HSE06 hybrid DFT predicts that zinc(II) selenide (ZnSe) [R3m, rhombohedral] has an electronic permittivity of 6.00, a refractive index of 2.45, a birefringence of 0.009, a reflectance below the gap of 0.177 and an electronic polarisability of 6.79 Å³ per formula unit. Measurements on ZnSe (F-43m) find an electronic permittivity of 5.8 and a refractive index of 2.66 (wavelength given as 500-600 nm). r2SCAN and r2SCAN+rVV10 gives BaZnSnS4 [Fdd2, orthorhombic] an electronic permittivity of 4.92, an ionic permittivity of 3.61, a refractive index of 2.22, a birefringence of 0.214, a reflectance below the gap of 0.143 and an electronic polarisability of 25.1 Å³ per formula unit. r2SCAN+U and HSE06 predicts that MoO(SO4) [P-1, triclinic] has an electronic permittivity of 5.11, an ionic permittivity of 4.55, a refractive index of 2.26, a birefringence of 1.229, a reflectance below the gap of 0.149 and an electronic polarisability of 12.1 Å³ per formula unit. HSE06 hybrid DFT predicts that Co(VO)2(PO4)2 [P21/c] has an electronic permittivity of 3.68, a refractive index of 1.92, a birefringence of 0.162, a reflectance below the gap of 0.099 and an electronic polarisability of 19.1 Å³ per formula unit. HSE06 hybrid DFT gives β-magnesium sulphate an electronic permittivity of 2.43, a refractive index of 1.56, a birefringence of 0.005, a reflectance below the gap of 0.048 and an electronic polarisability of 5.26 Å³ per formula unit. When MgSO4 (orthorhombic) is measured, the refractive index is 1.56 (at 589 nm, 298 K). r2SCAN and r2SCAN+rVV10 predicts that thorium(IV) selenide (ThSe2) [Pnma, orthorhombic] has an electronic permittivity of 9.88, an ionic permittivity of 16.8, a refractive index of 3.14, a birefringence of 0.023, a reflectance below the gap of 0.268 and an electronic polarisability of 13.6 Å³ per formula unit. HSE06 hybrid DFT gives ZnAlON [Pmc21, orthorhombic] an electronic permittivity of 3.97, a refractive index of 1.99, a birefringence of 0.018, a reflectance below the gap of 0.110 and an electronic polarisability of 5.27 Å³ per formula unit. r2SCAN+U+rVV10 and HSE06 gives Rb3Mo2Br9 [P63/mmc] an electronic permittivity of 3.41, an ionic permittivity of 3.25, a refractive index of 1.85, a birefringence of 0.078, a reflectance below the gap of 0.089 and an electronic polarisability of 47.6 Å³ per formula unit. HSE06 hybrid DFT gives Mg2SnGeN4 [Pmn21] an electronic permittivity of 4.87, a refractive index of 2.21, a birefringence of 0.139, a reflectance below the gap of 0.142 and an electronic polarisability of 13.7 Å³ per formula unit. HSE06 hybrid DFT predicts that PdF5 [C2/c, monoclinic] has an electronic permittivity of 4.50, a refractive index of 2.12, a birefringence of 0.186, a reflectance below the gap of 0.129 and an electronic polarisability of 9.34 Å³ per formula unit. HSE06 hybrid DFT predicts that La3CrWO6S3 [P63/m, hexagonal] has an electronic permittivity of 5.74, a refractive index of 2.40, a birefringence of 0.188, a reflectance below the gap of 0.169 and an electronic polarisability of 31.4 Å³ per formula unit. r2SCAN and r2SCAN+rVV10 predicts that GaSiPS [P3m1, trigonal] has an electronic permittivity of 7.11, an ionic permittivity of 1.46, a refractive index of 2.67, a birefringence of 0.489, a reflectance below the gap of 0.207 and an electronic polarisability of 13.6 Å³ per formula unit.